We ran HSE on triclinic Ba$_2$CN$_2$BrI [P1, no. 1] and found that its mean atomic volume is 29.6 A^3/atom.